Simulation summary

DFT-PBEsol run on CsInO₂ in P6₃/mmc, no. 194, at 8 GPa finished: ε_s = 11.1
PBE+D3(BJ) run on h-MgO in P6₃/mmc, no. 194 finished: ε_s = 7.2; vs expt.: MgO (periclase, Fm-3m): static permittivity 9.7 (at 1 MHz)
DFT-r2SCAN run on ScAl₂N₃ in P6₃mc, no. 186, shear strain of +1.12% between the [11̄00] and [112̄0] directions finished: ε_s = 10.1
DFT-PBEsol run on NaLi₂H₃ in P3̄m1, no. 164, +2% strain along the [112̄0] axis, no transverse cell relaxation finished: ε_s = 13.2
DFT-PBEsol run on ordered Cd₀.₅Zn₀.₅S in P4̄m2, no. 115 (remark: doubtful: the k-mesh, or the interpolation on it, may be too coarse) finished: ε_s = 9.6
DFT-PBEsol run on LuYO₃ in P3m1, no. 156 finished: ε_s = 19.0
DFT-PBEsol run on Cu2InAlO4 in P2/m (remark: doubtful) finished: ε_s = 9.5
DFT-PBE run on Sr₂CaO₃ in P3̄m1, no. 164, +1.2% (0001) biaxial strain finished: ε_s = 21.0